Calculations on an ultrathin sheet of Bi2Te2S with HSE06@PBE yield an electron affinity χ of 4.30 eV.
With rev-vdW-DF2, we obtain for an ultrathin sheet of tungsten ditelluride (WTe2) an electron affinity χ of 3.84 eV.
Calculations on an ultrathin sheet of indium monosulfide (InS) (2L, parallel, top-layer S over bottom-layer In) with PBE+D3 yield an electron affinity χ of 4.72 eV.
Calculations on an ultrathin sheet of hafnium diselenide (HfSe2) (2L, parallel orientation, Se eclipsing Se) with r2SCAN yield an electron affinity χ of 5.05 eV.
With rev-vdW-DF2, we obtain for an ultrathin sheet of GST124 (GeSb2Te4) (remark: doubtful) an electron affinity χ of 4.39 eV.
With r2SCAN, we obtain for an ultrathin sheet of indium monotelluride (InTe) (2L, parallel orientation, Te eclipsing Te) an electron affinity χ of 3.83 eV.
With LDA, we obtain for an ultrathin sheet of tungsten diselenide (WSe2) (two monolayers stacked with a 180° twist, selenium over hollow sites) an electron affinity χ of 3.93 eV.
Calculations on an ultrathin sheet of SiSSe (2L, parallel, top-layer Se over bottom-layer S) with PBE+D3(BJ) (remark: doubtful) yield an electron affinity χ of 5.55 eV.
With LDA, we obtain for an ultrathin sheet of Ge2SbBiSe5 (180°-twisted bilayer with Se directly above non-interfacial Se) (remark: doubtful) an electron affinity χ of 5.01 eV.
Calculations on a sheet of Ga2SeS (two layers, parallel, S over Se) with r2SCAN+rVV10 (remark: doubtful) yield an electron affinity χ of 3.61 eV.
Calculations on a sheet of InGaS2 (two layers, parallel, S over S) with rev-vdW-DF2 (remark: doubtful) yield an electron affinity χ of 5.14 eV.
Calculations on an ultrathin sheet of ordered In0.5Ga0.5Se (2L, θ = 180°, Se atop In) with LDA (remark: doubtful) yield an electron affinity χ of 4.81 eV.